When the Sc–La complex (Sc_Hf–La_Hf) in hafnium zirconate (HfZrO4) in Pc (polar orthorhombic phase, Hf and Zr in alternate (001) planes, charge -1, spin 1/2, about C1 symmetry, nucleus: Zr with 7 O at 2.03 to 2.30 Å, 3.96 Å from the atom with the most spin) is calculated with HSE06 (remark: this charge is never the stable one; the isotropic part lacks core polarization), the ⁹¹Zr anisotropic hyperfine coupling constant b (A∥ = a + 2b) is -5.45 MHz. When the N–F complex (N_O–F_O) in monoclinic zirconium(IV) oxide (charge +1, spin 1/2, on the O site with 3 Zr at a mean 2.09 Å and the O site with 3 Zr at a mean 2.09 Å, about C1 symmetry, nucleus: Zr with 5 O at 2.05 to 2.22 Å, 1 N at 2.13 Å and 1 F at 2.35 Å, 2.13 Å from the atom with the most spin) is calculated with PBEsol on HSE06 geometries (remark: this charge is never the stable one; the isotropic part lacks core polarization), the ⁹¹Zr anisotropic hyperfine coupling constant b (A∥ = a + 2b) is -0.65 MHz.